Computed values

r2SCAN meta-GGA predicts that rhombohedral KInF<sub>3</sub> (R-3) has a bulk modulus of 35 GPa.
SevenNet-0 (machine-learned potential) gives orthorhombic CsAuZnSe<sub>2</sub> (Cmme) a bulk modulus of 16 GPa.